Calculated properties

- K3AlP2 [P-1], Al vacancy, site 2i at 0.35 0.22 0.57: r²SCAN+rVV10 with HSE06 band edges (remark: further charges may be stable) zero-phonon line for electron capture in charge state 0 0.82 eV, E_rel (e⁻ capture at q = 0) 1.19 eV